Computed values

| Crystal | Space group | Case | Method | Remark | Defect formation energy [eV] |
|---|---|---|---|---|---|
| Ca-Sc-Au-Al compound CaScAu4Al2 | R-3m | neutral vacancy on the Au sublattice (V_Au) (10-fold site), supercell size: 32 atoms, reference: pure elements | MACE-MPA-0 (machine-learned potential) | - | 0.88 |
| Zr-Co compound ZrCo5 | F-43m | neutral vacancy on the Zr sublattice (V_Zr), supercell of 24 atoms, under cobalt-rich conditions | PBEsol | - | 4.01 |
| Ba-Sr compound Ba2Sr7 | P-31m | neutral Sr on the Ba site (Sr_Ba), supercell of 27 atoms, under barium-rich conditions | r2SCAN+D3(BJ) | - | -0.03 |
| sodium actinium telluride NaAcTe2 | R-3m | neutral vacancy on the Na sublattice (V_Na), supercell size: 28 atoms, reference: pure elements | SCAN+rVV10 | doubtful: it includes the strain energy of another functional's geometry | 3.22 |
| Ge1 La1 N1 Ru2 | Cmcm | neutral vacancy on the Ru sublattice (V_Ru), supercell size: 30 atoms, reference: pure elements | PBEsol | - | 1.54 |
| V2TaNbO8 | Immm | neutral V vacancy, 36-atom cell, from the pure elements | r²SCAN | doubtful: the run may have ended in a false, metastable or unconverged electronic or spin state | 4.40 |
| lutetium oxyselenide (Lu2O2Se) | P63/mmc | neutral O self-interstitial (O_i), supercell size: 30 atoms, reference: pure elements | SOGGA | doubtful: it includes the strain energy of another functional's geometry | -0.48 |
| Hf4ZrS8Te2 | P3m1 | neutral Te vacancy (next to 3 Zr), 45-atom cell, from the pure elements | rev-vdW-DF2 | doubtful: it includes the strain energy of another functional's geometry | 2.22 |